DFT results

At the DFT (r2SCAN) level, Ca2Pt3PdSi4 (C222) shows a cell parameter a of 5.938 Å, a lattice constant b of 5.941 Å and a unit cell dimension c of 9.851 Å. At the DFT (r2SCAN) level, Se_Cl (next to 1 Co) in CoCs₃Cl₅ (I4/mcm, tetragonal) (1/20 substitution) shows a net spin magnetization integrated over the cell of 13 Bohr magnetons and a largest atomic spin magnetic moment of 2.638 Bohr magnetons. At the vdW-DF-cx level, the (100) surface of MnFe3Co2 (Cmmm) (7.9 Å film) shows a net spin moment of 2.40 Bohr magnetons per atom. According to PBEsol+D3(BJ), v_P (q = 0) (site 4 of 5) in ordered Ga₀.₃₇₅Al₀.₆₂₅P₀.₆₂₅As₀.₃₇₅ (Cm, monoclinic) (32-atom supercell, elemental reference states) (remark: doubtful: it includes the strain energy of another functional's geometry) has a formation enthalpy of 4.09 eV. According to hybrid DFT (HSE06), ordered Hg₀.₇₅Zn₀.₂₅Se₀.₅Te₀.₅(112̄0) (R3m, rhombohedral) (4.4 Å thin film) has an ionization potential (IP) of 5.77 eV. At the DFT (PBEsol) level, CuCo₂Ti₂(100) (P4/mbm, tetragonal) (10.0 Å thin film) shows an electronic density of states near the Fermi level (within about 0.2 eV) of 0.967 states/eV per atom. According to DFT-LDA, v_Au (q = 0) (14-fold site) in Al₂Au₄YMg (R3̄m, rhombohedral) (periodic cell with 32 atoms) has an electronic density of states near the Fermi level (within about 0.4 eV) of 0.390 states/eV per atom. According to DFT (r2SCAN), Al₄Cu₃Co(110) (P4/mmm, tetragonal) (6.2 Å thin film) has an electronic density of states near the Fermi level (within about 0.2 eV) of 0.255 states/eV per atom, a spin polarization around the Fermi energy of -3.21 % and a largest atomic spin magnetic moment of 1.234 Bohr magnetons. According to r2SCAN+rVV10, N_O (site 1 of 4) in VTiNb₂O₈ (Imm2, orthorhombic) (1/24 substitution) has an electronic density of states near the Fermi level (within about 0.4 eV) of 0.303 states/eV per atom, a spin polarization around the Fermi energy of 67.88 %, a net spin magnetization integrated over the cell of 7.986 Bohr magnetons and a largest atomic spin magnetic moment of 1.835 Bohr magnetons. At the PET-OMAD-S (machine-learned potential) level, Al₃W₆Nb₂Ta (Immm, orthorhombic) (remark: doubtful: it relaxed to a cell whose proportions differ from the given one's by over 8%) shows a maximum zone-centre phonon frequency ω_max of the modelled cell of 333.0 cm-1 and an energy relative to the composition-weighted average of TaW₂Al and NbW₂Al in their Fm3̄m forms of -1.617 meV/atom. At the DFT (PBEsol) level, Y₂Te₃(010) (Fddd, orthorhombic) (12.1 Å thin film) shows an E_surf of 0.41 J/m². At the DFT (PBEsol) level, Co_Pt (site 4 of 4) in ZnPt₉Ti₂ (P4/mmm, tetragonal) (1/18 substitution) shows a cell parameter a of 3.879 Å, a unit cell dimension c of 11.59 Å, an average bond length at the dopant site (12 nearest neighbors) of 2.697 Å and an atomic volume change ΔΩ/Ω0 of -1.150 %. At the r2SCAN+SOC level, ZnAu₃Y₄(110) (P4/mmm, tetragonal) (5.0 Å thin film) (remark: doubtful: it includes the strain energy of another functional's geometry) shows an E_surf of 1.11 J/m². According to GW (G0W0@r2SCAN), Ge₃Si₁₁ (Cm, monoclinic) has a computed largest spacing between adjacent energy levels near the Fermi level of 1.083 eV and a computed gap between the highest occupied and lowest unoccupied levels of 1.083 eV. According to r2SCAN+SOC, Sn_Zr (site 2 of 4) in NbZr₄C₂N₃ (R3m, rhombohedral) (Sn doping level: 25%) has an electronic density of states near the Fermi level (within about 0.4 eV) of 0.197 states/eV per atom. At the PET-OMat-S+D3(BJ) (machine-learned potential) level, a neutral Zn vacancy (next to 3 Se and 1 Te) in Cd4Zn2Se5Te (Cm) (36-atom cell, from the pure elements) shows a formation enthalpy of 2.60 eV. At the hybrid DFT (HSE06) level, Au substituting for Mg in MgLaSn2 (I-42m) (1 in 8) shows an energy of substitution of 0.20 eV. According to rev-vdW-DF2, v_W (q = 0) (site 3 of 4) in ordered WSe₁.₅Te₀.₅ (P3m1, trigonal) (36-atom supercell, elemental reference states) has a formation enthalpy of 3.21 eV. According to rVV10, Rh substituting for Ta (site 1 of 2) in 6R-TaSe2 (R3m) (1 in 8) (remark: doubtful: the cells may differ in a second way, such as a distortion that only some of them made, so their differences needn't come from the stated change) has an electronic density of states near the Fermi level (within about 0.4 eV) of 0.502 states/eV per atom. At the DFT (r2SCAN) level, Sb_Cu (q = 0) in CuSc₄C₂Sb (P6̄m2, hexagonal) (periodic cell with 32 atoms) shows an electronic density of states near the Fermi level (within about 0.4 eV) of 0.428 states/eV per atom. At the DFT (r2SCAN) level, the (101) surface of LaSc5Zn4 (P4/mmm) (9.8 Å film) shows an electronic density of states near the Fermi level (within about 0.2 eV) of 1.064 states/eV per atom. According to DFT (r2SCAN), SrMg8Zn4 (C2/m) has a cell parameter a of 11.30 Å, a lattice constant b of 9.803 Å and a unit cell dimension c of 5.621 Å. At the hybrid DFT (HSE06) level, Ge substituting for Al in a sheet of MgAl2Se4 (1 in 8) (remark: doubtful) shows a WF of 4.62 eV. At the hybrid DFT (HSE06) level, C_N (4-fold site) in TaZrLaN₃ (P2₁/m, monoclinic) (1/12 substitution) shows an electronic density of states near the Fermi level (within about 0.4 eV) of 0.256 states/eV per atom.